monoclinic ZrO2 (P21/c), Y on Zr's site next to Y on Zr's site, charge -1, spin 1/2, about C1 symmetry, nucleus: Y with 7 O at 2.18 to 2.34 Å, part of the defect, 2.34 Å from the atom with the most spin by DD-PBE0 on HSE06 geometries (remark: this charge is never the stable one; the isotropic part lacks core polarization) -> isotropic part of the ⁸⁹Y hyperfine tensor 4.19 MHz, anisotropic ⁸⁹Y hyperfine parameter b (A∥ = a + 2b) 0.12 MHz
cubic yttria, Ge dopant on an Y site complexed with a Si dopant on an Y site, charge +1, spin 1/2, on the Y site with 6 O at a mean 2.28 Å and the Y site with 6 O at a mean 2.28 Å, about C1 symmetry, nucleus: Y with 6 O at 2.25 to 2.37 Å, 3.79 Å from the atom with the most spin by HSE (remark: this charge is never the stable one; the isotropic part lacks core polarization) -> isotropic part of the ⁸⁹Y hyperfine tensor -7.04 MHz, anisotropic ⁸⁹Y hyperfine parameter b (A∥ = a + 2b) -0.79 MHz
AlN (aluminum nitride), Sc dopant on an Al site complexed with an Y dopant on an Al site, charge -1, spin 1/2, about C1 symmetry, nucleus: Y with 5 N at 2.15 to 3.00 Å, part of the defect, 3.05 Å from the atom with the most spin by PBEsol on HSE06 geometries (remark: hardly checked against measurements for such a metal; the isotropic part lacks core polarization) -> isotropic part of the ⁸⁹Y hyperfine tensor -34.5 MHz, anisotropic ⁸⁹Y hyperfine parameter b (A∥ = a + 2b) -9.18 MHz
alpha-aluminum oxide (R-3c), La dopant on an Al site complexed with an Y dopant on an Al site, charge -1, spin 1/2, about C1 symmetry, nucleus: Y with 7 O at 2.08 to 3.04 Å, part of the defect and with the most spin by DD-PBE0 on HSE06 geometries (remark: hardly checked against measurements for such a metal; the orbital term is left out, and may be large; the isotropic part lacks core polarization) -> isotropic part of the ⁸⁹Y hyperfine tensor -88.8 MHz, anisotropic ⁸⁹Y hyperfine parameter b (A∥ = a + 2b) -7.63 MHz
monoclinic hafnia (P2_1/c), Si dopant on a Hf site complexed with an Y dopant on a Hf site, charge 0, spin 1/2, about C1 symmetry, nucleus: Y with 7 O at 2.14 to 2.77 Å, part of the defect, 4.58 Å from the atom with the most spin by DD-PBE0 on HSE06 geometries (remark: a lower, rearranged state exists; the isotropic part lacks core polarization) -> isotropic part of the ⁸⁹Y hyperfine tensor -2.84 MHz, anisotropic ⁸⁹Y hyperfine parameter b (A∥ = a + 2b) -0.76 MHz
HfZrO4 (HZO) (Pc), C dopant on an O site complexed with an Y dopant on a Hf site, polar orthorhombic phase, Hf and Zr in alternate (001) planes, charge 0, spin 1/2, on the O site with 2 Hf and 2 Zr at a mean 2.19 Å, about C1 symmetry, nucleus: Y with 7 O at 2.16 to 3.02 Å and 1 C at 2.61 Å, part of the defect, 2.61 Å from the atom with the most spin by DD-PBE0 on HSE06 geometries (remark: this charge is never the stable one; the isotropic part lacks core polarization) -> isotropic part of the ⁸⁹Y hyperfine tensor -10.4 MHz, anisotropic ⁸⁹Y hyperfine parameter b (A∥ = a + 2b) -2.83 MHz